| crystal | space group | functional | result |
|---|---|---|---|
| Y6O5F8 | P1 | r2SCAN shifted to the HSE06 gap | refractive index at 589 nm (along a) 1.72; refractive index at 589 nm (at 7° from c) 1.75; refractive index at 589 nm (nearly perpendicular to the ac plane) 1.76 |
| Ca2Cu4Sn3Ge | P-4m2 | DFT-r2SCAN | electrons per atom (filled shells, Cu 3d) 9.7; band centre from the Fermi level (filled shells, Cu 3d) -3.31 eV; electrons per atom (filled shells, Sn 5s) 1.6; band centre from the Fermi level (filled shells, Sn 5s) -7.54 eV; electrons per atom (filled shells, Sn 5p) 3.4; band centre from the Fermi level (filled shells, Sn 5p) -2.73 eV |
| Ba(ClO3)2·H2O | C2/c | DFT-r2SCAN | electron mass (at 2° from the normal to the ab plane) 1.4 m_e; electron mass (at 2° from a) 2.6 m_e; electron mass (along b) 19 m_e |
| T′-La2PdO4 | - | DFT-HSE06 | computed least direct gap 1.33 eV; computed band gap with spin-orbit coupling 0.56 eV; computed least direct gap with spin-orbit coupling 1.32 eV |